Computed values

When RbCsTe (P4/nmm, No. 129) (-1.5% (001) biaxial strain) is calculated with r2SCAN+D3(BJ), the computed smallest direct gap is 2.270 eV. When Hf3S2SeTe3 (R3, No. 146) (-2% (0001) biaxial strain) is calculated with r2SCAN+D3(BJ), the mean atomic volume is 26 Å³ per atom. When HfLi4S4 (I-42m, No. 121) is calculated with PBEsol+SOC, the elastic constant C13 is 17.71 GPa, the elastic constant C33 is 30.26 GPa, the elastic constant C44 is 11.18 GPa, the Poisson's ratio (Voigt–Reuss–Hill average) is 0.279, the polycrystalline longitudinal sound velocity is 3.926 km s⁻¹ and the S-wave velocity of the polycrystalline material is 2.173 km s⁻¹. When Al4CuIr (C2/m, No. 12) is calculated with HSE06, the mean atomic volume is 14 Å³ per atom.